Task: estimate the LAK on r²SCAN geometries result for a Ga atom (neighbours O at 1.81, 1.82 and 1.84 Å; nearest metal Ga at 2.74 Å; 2.36 Å from the defect) with the most spin in its sphere at an O vacancy (charge +1; the missing O was bonded to 3 Ga; nearest metals Ga at 1.8 Å, Ga at 2.2 Å, Ga at 2.4 Å, Ga at 3.4 Å and Ga at 3.5 Å) in indium gallium oxide (amorphous, 1 In per 5 Ga) (remark: not checked against measurements; a learned potential made the glass; the isotropic part lacks core polarization; this form is never the stable one in HSE06).
Answer: ⁶⁹Ga isotropic hyperfine coupling constant 1114 MHz, ⁶⁹Ga hyperfine tensor eigenvalue closest to zero 1040 MHz, intermediate-magnitude principal component of the gallium-69 hyperfine interaction 1043 MHz and ⁶⁹Ga hyperfine coupling Azz (largest-magnitude principal value) 1258 MHz

Q: What does HSE06 on r²SCAN geometries give for a Ga atom (neighbours O at 1.83, 1.84, 1.86 and 1.91 Å; nearest metal Zn at 3.05 Å; 2.6 Å from the defect) at interstitial H (charge 0; as H on metal; nearest metals Zn at 1.8 Å, Ga at 2.6 Å, Ga at 2.7 Å, Ga at 2.8 Å and Ga at 2.9 Å) in gallium zinc oxide (amorphous, 1 Ga per 1 Zn) (remark: a learned potential made the glass; this method's Ga and In couplings were 30 to 70% too small in two measured radicals; the isotropic part lacks core polarization; this form is never the stable one in HSE06)?
A: The ⁶⁹Ga isotropic hyperfine coupling constant is -31.5 MHz, the ⁶⁹Ga hyperfine tensor eigenvalue closest to zero is -30.6 MHz, the intermediate-magnitude principal component of the gallium-69 hyperfine interaction is -31.5 MHz and the ⁶⁹Ga hyperfine coupling Azz (largest-magnitude principal value) is -32.4 MHz.

Task: estimate the HSE06 on r²SCAN geometries result for a Ga atom (neighbours O at 1.81, 1.81 and 1.83 Å; nearest metal Ga at 2.76 Å; 2.3 Å from the defect) at an O vacancy (charge +1; the missing O was bonded to 4 Ga; nearest metals Ga at 1.9 Å, Ga at 2.3 Å, Ga at 2.3 Å, Ga at 2.4 Å and Ga at 3.2 Å) in indium gallium oxide (amorphous, 1 In per 2 Ga) (remark: not checked against measurements; a learned potential made the glass; this method's Ga and In couplings were 30 to 70% too small in two measured radicals; the isotropic part lacks core polarization; this form is never the stable one in HSE06).
Answer: ⁶⁹Ga isotropic hyperfine coupling constant 113 MHz, ⁶⁹Ga hyperfine tensor eigenvalue closest to zero 76.0 MHz, intermediate-magnitude principal component of the gallium-69 hyperfine interaction 79.0 MHz and ⁶⁹Ga hyperfine coupling Azz (largest-magnitude principal value) 185 MHz

Task: estimate the HSE06 on r²SCAN geometries result for a Ga atom (neighbours O at 1.82, 1.86, 1.86 and 1.86 Å; nearest metal Zn at 2.97 Å; 4.38 Å from the defect) at an O vacancy (charge +1; the missing O was bonded to 2 In and 1 Zn; nearest metals Zn at 1.9 Å, In at 2.2 Å, In at 2.5 Å, Zn at 2.8 Å and Zn at 3.1 Å) in a-InGaZnO4 model prepared by cooling at 270 K/ps (remark: not checked against measurements; a learned potential made the glass; this method's Ga and In couplings were 30 to 70% too small in two measured radicals; the isotropic part lacks core polarization; this form is never the stable one in HSE06).
Answer: ⁶⁹Ga isotropic hyperfine coupling constant 39.2 MHz, ⁶⁹Ga hyperfine tensor eigenvalue closest to zero 36.8 MHz, intermediate-magnitude principal component of the gallium-69 hyperfine interaction 37.2 MHz and ⁶⁹Ga hyperfine coupling Azz (largest-magnitude principal value) 43.7 MHz